DFT results

crystal; symmetry; functional; remark; mixing energy relative to TiP and TaP in the I41md structure [meV/atom]
Ta3TiP4 (tantalum titanium phosphide); C2; SOGGA; doubtful: it includes the strain energy of another functional's geometry; -0.132